β-silicon nitride, Si antisite on the N site complexed with Ti incorporated on the Si sublattice (SiN–TiSi), charge 0, spin 1/2, on the N site with 3 Si at a mean 1.73 Å, about Cs symmetry, nucleus: N with 3 Si at 1.75 to 1.85 Å and 1 Ti at 2.35 Å, 2.35 Å from the atom with the most spin / DD-PBE0 on HSE06 geometries / a_iso(¹⁴N) -2.92 MHz / axial part b of the ¹⁴N hyperfine interaction (A∥ = a_iso + 2b) -0.30 MHz / ¹⁴N nuclear quadrupole coupling constant -1.22 MHz / atomic spin population (Voronoi partitioning) 0.010 electrons
h-boron nitride, C incorporated on the N sublattice complexed with Si incorporated on the B sublattice (CN–SiB), at the measured lattice, charge +1, spin 1/2, about Cs symmetry, nucleus: N with 3 B at 1.44 to 1.46 Å, 2.57 Å from the atom with the most spin, mean of 2 alike / DD-PBE0 on HSE06 geometries / a_iso(¹⁴N) 0.85 MHz / axial part b of the ¹⁴N hyperfine interaction (A∥ = a_iso + 2b) 1.18 MHz / ¹⁴N nuclear quadrupole coupling constant -0.41 MHz / atomic spin population (Voronoi partitioning) 0.022 electrons
wurtzite gallium nitride (P6₃mc), Sc incorporated on the Ga sublattice complexed with a N vacancy (ScGa–VN), charge +2, spin 1/2, about Cs symmetry, nucleus: N with 4 Ga at 1.90 to 1.98 Å, 3.73 Å from the atom with the most spin, mean of 4 alike / PBEsol on HSE06 geometries / a_iso(¹⁴N) 5.85 MHz / axial part b of the ¹⁴N hyperfine interaction (A∥ = a_iso + 2b) 1.68 MHz / ¹⁴N nuclear quadrupole coupling constant 0.66 MHz / atomic spin population (Voronoi partitioning) 0.034 electrons
wurtzite aluminum nitride (P6₃mc), Ge incorporated on the Al sublattice complexed with Zn incorporated on the Al sublattice (GeAl–ZnAl), charge +1, spin 1/2, about C1 symmetry, nucleus: N with 3 Al at 1.84 to 1.89 Å and 1 Zn at 1.96 Å, 3.29 Å from the atom with the most spin / DD-PBE0 on HSE06 geometries / a_iso(¹⁴N) 2.03 MHz / axial part b of the ¹⁴N hyperfine interaction (A∥ = a_iso + 2b) 3.30 MHz / ¹⁴N nuclear quadrupole coupling constant 1.04 MHz / atomic spin population (Voronoi partitioning) 0.061 electrons